Simulation summary

| crystal | case | theory | remark | phosphorus partial atomic charge (IAO scheme, ground state) [e] |
|---|---|---|---|---|
| 4H-SiC with SiO₂ films on its polar faces | added P atom (bonded to 3 Si at 2.17 to 2.19 Å; 0.3 Å into the 4H-SiC from the interface at the C face (000-1) of 4H-SiC) at a C dangling bond (backed by three Si) with P in place of the C (charge 0; 0.3 Å into the 4H-SiC from the interface at the C face (000-1) of 4H-SiC) in a stack | HSE | one small model of the interface | -0.31 |